GGA-PBE gives K₂RuCl₃Br₃ (R3m, rhombohedral) an atomic volume of 30 Å^3/atom.
DFT-LDA predicts that monocalcium silicate (CaSiO₃) (Pnma, orthorhombic) (remark: doubtful) has a mh* (harmonic average over directions) of 1.020 m₀.